Simulation summary

formula, case, method, remark, Ni 2p3/2 core-electron binding energy (CEBE) from EF on a scale anchored to one measured line [eV]
"bare NiSi(010), in the setting Pnma, whose b is the shortest axis", "surface Ni atom (bonded to 5 Si, and to As of the adsorbate; 0.1 Å below the adsorbate-free surface's top heavy atom) beside reacted AsH3 (split into AsH (on Ni and Si) and 2 × H (on Si)), coverage 0.89 per nm²", RPBE ΔSCF on r2SCAN+rVV10 geometries, "its lab check passed, but had no case like this; the thin slab distorts; the surface is metastable, as it has a lower form; its calibration, in a metal, may not carry over; other products may be lower", 853.13